Simulation summary

compound, space group, system, method, calculated smallest valence-to-conduction band gap at the same k-point [eV]
ZrSiC2, "R3m, no. 160", +3.6% (0001) biaxial strain, HSE06@PBE, 1.996
KCaZrTaO6, F-43m, at 4 GPa, DFT-r2SCAN, 3.293